Calculated properties

crystal & space group & lab value & theory & result \\
\hline
Ag3Zn4Fe3S10 & Pmm2, No. 25 & - & r²SCAN & density 4.37 g/cm³; energy above competing phases 71 meV/atom; cohesive energy 3.49 eV/atom; states at Fermi level 0.21 per eV per atom \\
PbCO3 & Pmmn & PbCO3 (Pnma): cohesive energy = 2358.3 kJ/mol, or 4.8884 eV per atom (298 K); PbCO3 (cerussite, Pnma): density = 6.6 g/cm³ (specific gravity) & r²SCAN+rVV10 & density 7.34 g/cm³; energy above competing phases 68 meV/atom; cohesive energy 5.33 eV/atom \\
WCrRe2B2 & Fmm2, No. 42 & - & r²SCAN & density 15.50 g/cm³; cohesive energy 6.75 eV/atom; states at Fermi level 0.539 per eV per atom \\
titanium monoxide & Pm-3m, No. 221 & TiO (phase not stated): density = 4.93 g/cm³, cohesive energy = 6.44 eV per atom & PBE & density 4.69 g/cm³; energy above competing phases 112 meV/atom; cohesive energy 6.65 eV/atom; states at Fermi level 0.98 per eV per atom \\
Rb4RuO4 & C2/m, No. 12 & - & r²SCAN & density 4.40 g/cm³; energy above competing phases -15 meV/atom; cohesive energy 3.65 eV/atom \\
RbCu2I3 & Cmcm, No. 63 & - & r²SCAN & density 4.73 g/cm³; energy above competing phases 9 meV/atom; cohesive energy 2.76 eV/atom \\
Cs2AuBr & P4/mmm, No. 123 & - & r²SCAN+rVV10 & density 5.94 g/cm³; energy above competing phases 9 meV/atom; cohesive energy 2.89 eV/atom \\
TiFeH6 & F-43m, No. 216 & - & PBE & density 3.51 g/cm³; energy above competing phases 42 meV/atom; cohesive energy 3.12 eV/atom \\
rocksalt neodymium monoselenide & - & - & PBE & density 6.93 g/cm³; energy above competing phases -213 meV/atom; states at Fermi level 0.52 per eV per atom \\
monoclinic InSe & C2/m & InSe (phase not stated): density = 5.55 g/cm³ & rev-vdW-DF2 & density 6.02 g/cm³; energy above competing phases 5 meV/atom \\
titanium aluminide & Pmma, No. 51 & TiAl (P4/mmm): density = 3.91 g/cm³ & r²SCAN & density 3.86 g/cm³; states at Fermi level 0.68 per eV per atom \\
Zr2FeOs3 & R-3m, No. 166 & - & PBE & density 13.71 g/cm³; energy above competing phases 7 meV/atom; cohesive energy 7.46 eV/atom; states at Fermi level 1.08 per eV per atom \\
NaScTi2O6 & R3 & - & r²SCAN & density 3.88 g/cm³; energy above competing phases -3 meV/atom; cohesive energy 6.44 eV/atom \\
BeGaAsTe & R3m & - & r²SCAN & density 5.14 g/cm³; energy above competing phases 13 meV/atom; cohesive energy 3.39 eV/atom \\
Li3Sc2As3 & R-3m, No. 166 & - & r²SCAN & density 4.09 g/cm³; energy above competing phases 34 meV/atom; cohesive energy 3.85 eV/atom; states at Fermi level 0.06 per eV per atom \\
BaCeYb2O5 & Cmc2_1, No. 36 & - & r²SCAN+U & density 8.07 g/cm³; energy above competing phases -17 meV/atom; states at Fermi level 1.05 per eV per atom \\
LiMg4Ni3O8 & P4/mmm, No. 123 & - & r²SCAN & density 4.75 g/cm³; energy above competing phases 25 meV/atom; cohesive energy 4.97 eV/atom; states at Fermi level 0.24 per eV per atom \\
La2ThSnTe3 & Cc, No. 9 & - & r²SCAN+rVV10 & density 7.62 g/cm³; energy above competing phases 57 meV/atom; cohesive energy 5.18 eV/atom; states at Fermi level 0.03 per eV per atom \\
GdNiIr4 & P-6m2, No. 187 & - & r²SCAN & density 16.47 g/cm³; cohesive energy 6.58 eV/atom; states at Fermi level 0.76 per eV per atom \\
CsMgPtF5 & Imma & - & r²SCAN & density 5.67 g/cm³; energy above competing phases 94 meV/atom; cohesive energy 4.25 eV/atom \\
CuPN2 & I-42d, No. 122 & - & r²SCAN+rVV10 & density 5.36 g/cm³; energy above competing phases -14 meV/atom; cohesive energy 4.64 eV/atom \\
Ta2VRe3 & P6_3/mmc, No. 194 & - & r²SCAN & density 16.89 g/cm³; energy above competing phases 247 meV/atom; cohesive energy 7.44 eV/atom; states at Fermi level 0.91 per eV per atom \\
rubidium germanium iodide & Pna2_1, No. 33 & - & r²SCAN+rVV10 & density 4.40 g/cm³; energy above competing phases 9 meV/atom; cohesive energy 2.73 eV/atom \\
KPt2Te3 & R-3m, No. 166 & - & PBE & density 7.12 g/cm³; energy above competing phases -38 meV/atom; cohesive energy 3.79 eV/atom \\
orthorhombic ZnSb & Pbca & density = 6.383 g/cm³ & r²SCAN & density 6.35 g/cm³; energy above competing phases 1 meV/atom; cohesive energy 2.08 eV/atom \\
Nb2C3 & R-3m & - & r²SCAN & density 6.47 g/cm³; cohesive energy 7.23 eV/atom; states at Fermi level 0.382 per eV per atom \\
La2HfN2Se2 & I4/mmm, No. 139 & - & r²SCAN+rVV10 & density 7.66 g/cm³; energy above competing phases 20 meV/atom; cohesive energy 6.44 eV/atom \\
CaMn2O4 & Ama2, No. 40 & CaMn2O4 (marokite, Pbcm): density = 4.63 g/cm³ (calculated from X-ray cell) & r²SCAN+U+rVV10 & density 4.75 g/cm³ \\
manganese monochloride & R-3m, No. 166 & - & r²SCAN+U+rVV10 & density 3.47 g/cm³; energy above competing phases 199 meV/atom \\
BaSr3Nb2Mo2O12 & P4/n, No. 85 & - & r²SCAN & density 6.10 g/cm³; energy above competing phases 5 meV/atom; cohesive energy 6.20 eV/atom \\
La2PtSi2 & Cm, No. 8 & - & r²SCAN & density 7.37 g/cm³; energy above competing phases 28 meV/atom; cohesive energy 5.63 eV/atom; states at Fermi level 0.52 per eV per atom \\
Cu4In & I4/m & - & r²SCAN & density 9.18 g/cm³; energy above competing phases 38 meV/atom; cohesive energy 3.58 eV/atom; states at Fermi level 0.29 per eV per atom \\